* baddeleyite-type hafnia, complex formed by tungsten at the hafnium position and sulfur at the oxygen position, charge 0, spin 1, on the O site with 3 Hf at a mean 2.08 Å, about C1 symmetry, nucleus: Hf with 6 O at 2.03 to 2.25 Å and 1 S at 2.53 Å, 3.49 Å from the atom with the most spin: HSE06 (remark: hardly checked against measurements for such a metal; the isotropic part lacks core polarization) hafnium-177 hyperfine interaction tensor eigenvalue closest to zero 14.7 MHz, ¹⁷⁷Hf A-tensor eigenvalue of intermediate magnitude 15.0 MHz, principal component of A(¹⁷⁷Hf) with the largest absolute value 16.8 MHz
* HfSiO4 (I41/amd), B on Si's site next to F on O's site, charge -1, spin 1/2, about Cs symmetry, nucleus: Si with 4 O at 1.65 to 1.70 Å, 2.55 Å from the atom with the most spin: r²SCAN on HSE06 geometries (remark: this charge is never the stable one) site spin magnetisation (Voronoi-cell integration) 0.150 electrons
* hydroxylated α-Al₂O₃ substrate, (0001) face, bridging OH site density 15.3 nm⁻², reaction O-AlMe(OiPr)* + O3 → O-AlMe(OCMe2-OOOH)* (oxidant's insertion; following O-H* + AlMe2(OiPr) → O-AlMe(OiPr)* + CH4; the grafted Al is bonded to one O and one OH of the surface), surface cell area 1.37 nm²: ωB97M-V//r²SCAN+rVV10 (remark: not checked against measurements) energy change on going from the separated reactants to the product -2.80 eV, best-site reaction energy, separated reactants to product (best of the sites found) -2.95 eV
* (Be, Ge)-codoped w-GaN with Be on 4.17% and Ge on 4.17% of cation sites, zero external stress, random alloy modelled by one Ga₄₄Be₂Ge₂N₄₈ SQS, no domain walls: HSE06 (remark: not checked against measurements) C11 369 GPa, C12 132 GPa, C13 96 GPa, C33 402 GPa, C44 101 GPa
* clean β-Si₃N₄(0001) surface, band of the torsion of CH3 bonded to N (mixed with the skeletal bend at Si bonded to three C and N; one mode per cell) at the reacting site after the step SiMe3(NMe2) → SiMe3* + NMe2*, 1.5 nm² supercell: rev-vdW-DF2 (remark: not checked against measurements; the product may have lower forms; less sure, as it couples to atoms that were held) out-of-plane IR intensity per cell 1.8 km/mol
* amorphous In-Ga-Zn oxide (In:Ga:Zn = 1:1:2), O atom (bonded to 4 Zn; 3.32 Å from the defect) at interstitial H (charge -1; as a hydroxyl; nearest metals Zn at 2.5 Å, Ga at 2.5 Å, Zn at 2.6 Å, Ga at 2.7 Å and Zn at 2.8 Å): HSE06 on r²SCAN geometries (remark: such values missed their lab check; a learned potential made the glass; metals trap two of the electrons, and in HSE06 such forms are almost never as stable as charge +1; includes a lasting rearrangement of the glass) nuclear quadrupole coupling constant C_Q of ¹⁷O 3.14 MHz
* thermal ALD of copper on Cu(111) from Cu(acac)(P(CH₃)₃) then H₂O₂, doses: 10 Pa for 2 s then 100 Pa for 10 s, with 5 s purges, acac: acetylacetonate: a mean-field microkinetic model on optB88-vdW//rev-vdW-DF2 (worse than guessing on published processes) (remark: this model missed its lab check; the model has no sink for the precursor's carbon, so any that stays limits growth; saturation is unsure, as dense layers rebuild the surface; unlimited, CVD-like growth from an endless supply of gas, with solid C favoured) net Cu gain per ALD cycle at a substrate temperature of 200 °C 75000 atoms/nm², net Cu gain per ALD cycle at a substrate temperature of 300 °C 2800 atoms/nm², net Cu gain per ALD cycle at a substrate temperature of 400 °C 680 atoms/nm²
* C (Fd-3m), Sn on C's site next to a vacancy of C, in its lowest form at each charge: HSE06 change in defect formation energy at -1.5% volumetric strain under hydrostatic deformation, charge state -2, Fermi level at the VBM 504 meV, change in defect formation energy at +1.5% volumetric strain under hydrostatic deformation, charge state -2, Fermi level at the VBM -497 meV, change in defect formation energy at -2% biaxial strain in the (001) plane, most favorable orientation, charge state -2, Fermi level at the VBM 880 meV, change in defect formation energy at +2% biaxial strain in the (001) plane, most favorable orientation, charge state -2, Fermi level at the VBM -1684 meV, formation energy at -1% strain under [110] uniaxial stress relative to the unstrained crystal, charge state -2, energetically most favourable orientation, Fermi level at the valence band maximum 26 meV, formation energy at +1% strain under [110] uniaxial stress relative to the unstrained crystal, charge state -2, energetically most favourable orientation, Fermi level at the valence band maximum -574 meV
* amorphous InGaZnO_x (In/Ga/Zn molar ratio 10/1/1), In atom (bonded to 6 O; 3.64 Å from the defect) at interstitial H (charge -1; as a hydroxyl; nearest metals In at 2.5 Å, In at 2.7 Å, In at 2.8 Å, Ga at 2.8 Å and Ga at 2.9 Å): HSE06 on r²SCAN geometries (remark: such values missed their lab check, which had only other elements; a learned potential made the glass; it may ionize in a larger cell; metals trap two of the electrons, and in HSE06 such forms are almost never as stable as charge +1) ¹¹⁵In NQCC (C_Q) -104 MHz
* a-HfO₂ on a-InGaZnO₄, O atom (bonded to 2 Ga at 1.91 to 2.02 Å and 2 In at 2.17 to 2.48 Å; 4.4 Å from the defect's centre; 4.4 Å into the amorphous InGaZnO4 from the interface) at an O vacancy (charge +2; 0.9 Å into the amorphous InGaZnO4 from the interface) in a stack: PBEsol ΔSCF on HSE06 geometries (remark: atoms' shifts narrowly missed their lab check; one small model of the interface; includes a wider rearrangement of the stack) O 1s XPS peak shift toward higher binding energy from the average position inside the amorphous InGaZnO₄ before the defect is introduced 0.79 eV, initial-state (IS) core-level shift ΔE_IS of O 1s, with the mean binding energy inside the defect-free amorphous InGaZnO₄ taken as zero 0.89 eV, final-state shift ΔE_FS(O 1s) vs. the mean line inside a-InGaZnO₄ without the defect -0.10 eV
* α-cristobalite SiO2(101) with 4.9 single silanols per nm², band of the O-H stretch of weakly hydrogen-bonded OH bonded to Si (the higher in wavenumber of 2 such; 2 modes per cell) at the reacting site before the step O-H* + Hf(NEt2)4 → O-Hf(NEt2)3* + HNEt2, 1.6 nm² cell: PBEsol average length of the stretching bonds 0.979 Å
* clean wz-ZnO(10-10) surface, Si atom (in SiH3; bonded to 3 H, and to O of the surface) of reacted SiH4 (split into SiH3 (on O) and H (on Zn)), θ = 0.75 nm⁻²: PBEsol ΔSCF on r²SCAN+rVV10 geometries (remark: not checked against measurements; other products may be lower) silicon 2p3/2 core-electron binding energy shift (ΔCEBE) from Si bonded to 4 H in gaseous SiH₄ -0.53 eV
* reaction RhCl(CO)2* → RhCl(CO)* + CO* on Si-terminated MnP-type RhSi(011) (axes b < a < c) precovered with 7.6 CH3 per nm², 1.58 nm² surface supercell: harmonic transition-state theory on rev-vdW-DF2 (remark: this method missed its lab check on clean surfaces' barriers; the surface itself rearranges; the layer rearranges into a higher form than its reference, and a lower one may exist; the search may have missed a lower arrangement of the layer; the barrier may be far too high, as the top wasn't joined to the reactant; no saddle, as the path falls straight to the products; may be too fast, as any rise to the separated fragments isn't counted) log10 k_fwd (s⁻¹) at 200 °C 8.8, log10 k_fwd (s⁻¹) at 300 °C 9.6, log10 k_fwd (s⁻¹) at 400 °C 10.2
* TS1 for Si–O cleavage by H₃PO₄ in the SiO₂ cluster model Si(OH)₂F-OSiH₃ in aqueous solution, no further explicit waters, etchant at 1 mol/L, associative path; at this point: Si-O forms: ωB97M-V/SMD//B3LYP-D4 Wiberg bond index (WBI) for the Si-O bond to the departing group 0.73, charge of the central Si in Knizia's intrinsic atomic orbital scheme 1.96 e, q_IAO(leaving O) -1.02 e, Wiberg bond index (WBI) for the incipient Si–O bond 0.22
* Ga3AlP4 (P-43m), Na on Ga's site, an ordered alloy: HSE06 minimum Na–P interatomic distance in charge state 0 2.62 Å, off-center distance of the Na dopant, charge state 0 0.29 Å, minimum Na–P interatomic distance in charge state -1 2.58 Å, off-center distance of the Na dopant, charge state -1 0.20 Å, minimum Na–P interatomic distance in charge state -2 2.56 Å, off-center distance of the Na dopant, charge state -2 0.02 Å
* WSi2 (I4/mmm), He migration by the interstitial mechanism: PBEsol on rescaled r²SCAN geometries (remark: not checked against measurements) activation barrier for 3D migration neglecting zero-point vibrational energy 1.42 eV, activation energy for three-dimensional migration including r2SCAN zero-point energy 1.40 eV
* glassy La₂O₃, reaction La-O + H2 → La-H + H-O of one molecule with one La-O bond, at one 2.44 Å bond picked for a low transition state, with the attacked La bonded to 6 O, and the leaving O to 4 La at angles of 90°, 119° and 137° to the bond, at the transition state: r²SCAN+rVV10 (remark: a learned potential made the glass; the attacked bond doesn't fully break) Bader charge on the attacked La atom 2.08 e, net atomic charge of the leaving O from Bader analysis -1.35 e, Bader charge of the molecule's attacking hydrogen -0.39 e, Bader charge of the transferred hydrogen 0.28 e
* rutile stannic oxide (P4₂/mnm, tetragonal), scandium at the tin position, charge +1, spin 1, about C2v symmetry, nucleus: Sc with 6 O at 2.01 to 2.27 Å, part of the defect, 2.27 Å from the atom with the most spin: r²SCAN on HSE06 geometries (remark: transition-metal guests' couplings missed their lab check) isotropic ⁴⁵Sc hyperfine coupling constant A_iso -12.4 MHz, axial ⁴⁵Sc HFC parameter b (A_∥ = A_iso + 2b) -0.12 MHz
* Ti(C₆H₆)* → Ti* + C₆H₆* on the Si/Ti-terminated (0001) surface of Ti₅Si₃: harmonic transition-state theory on optB88-vdW//rev-vdW-DF2 (remark: the same calculation in rev-vdW-DF2 missed its lab check on barriers; the program warned about an electronic state) log10 k_fwd (s⁻¹) at 200 °C 2.7, log10 k_fwd (s⁻¹) at 300 °C 4.5, log10 k_fwd (s⁻¹) at 400 °C 5.8, log10 of the reverse rate constant in s⁻¹ at 300 °C, per site at unit coverages 8.3
* the gas-phase reaction SiCl3(CH2CH2CH3) + SiH(OSiH3)3 → SiHCl2(CH2CH2CH3) + SiCl(OSiH3)3, second reactant: a molecular model of a hydride; surface modeled: silica: ωB97M-V//ωB97X-D3(BJ) (remark: not checked against measurements) ΔG_r at 1 bar and 100 °C -10.4 kJ mol⁻¹, ΔG_r at 1 bar and 200 °C -11.1 kJ mol⁻¹, ΔG_r at 1 bar and 300 °C -11.6 kJ mol⁻¹, ΔG_r at 1 bar and 400 °C -12.1 kJ mol⁻¹
* reaction Mo(CH2CHCH2)Cp(CO)2* → Mo(CH2CHCH2)Cp(CO)* + CO* on Mo(321) precovered with 1.8 CH2CHCH2 per nm², 1.67 nm² surface supercell: RPBE//rev-vdW-DF2 (remark: the layer rearranges into a higher form than its reference, and a lower one may exist; the search may have missed a lower arrangement of the layer) TS energy vs. gas-phase reactant -0.93 eV, change in apparent activation energy relative to the clean surface, both measured from the gas phase 1.05 eV
* a-In-Ga-O (cation ratio In:Ga = 3:1), mean spectrum of 8 random O atoms, melt-quench model no. 7, without defects, 1 eV smearing, energy calibration from the experimental ZnO peak position: r²SCAN with a full core hole (remark: such values missed their lab check; a learned potential made the glass) O K-edge XANES onset energy at σ = 0.25 Mb 531.93 eV, O K-edge XAS centroid (528–548 eV) 538.41 eV, 1st peak energy in O K-XANES (of 2 peaks) 534.0 eV, energy of the 2nd of 2 maxima in the oxygen K-edge X-ray absorption spectrum 538.8 eV
* Si₀.₇₅Ge₀.₂₅(110)/SiO₂ heterostructure with the Si₀.₇₅Ge₀.₂₅ epitaxially strained to Si, Si dangling bond (backed by three O) with P in place of the Si (charge 0; 4.3 Å into the amorphous SiO2 from the interface; nearest its centre are P at 0.0 Å, O at 1.6 Å and O at 1.6 Å) in a stack: PBEsol on HSE06 geometries (remark: atoms' shifts narrowly missed their lab check; one small model of the interface) initial-state contribution to the defect-induced O 1s binding-energy shift ΔE_B of an individual atom 3.8 Å from the defect center (algebraically lower of 2 distinct shifts at that distance) 0.02 eV, defect-induced O 1s BE shift without final-state effects (one atom 3.8 Å from the defect center, higher signed value of the 2 site types there) 0.14 eV, defect-induced initial-state O 1s core-level shift for one atom 4.0 Å from the defect center 0.00 eV, defect-induced O 1s core-level binding energy shift (initial-state approximation, mean of 3 atoms at 4.1 Å from the defect centre) -0.02 eV
* H substituting for one Si atom in the top layer of the Ni/Si-terminated NiSi(010) surface, b < a < c, H at a side of the vacated site, vacancy formation included: rev-vdW-DF2 vertical position of H above the clean surface's outermost atoms 0.61 Å, deviation of the hydrogen atom from the regular lattice position 1.40 Å, H–Ni nearest-neighbour distance 1.60 Å, Bader charge on H -0.25 e, largest shift in a host atom's position 0.14 Å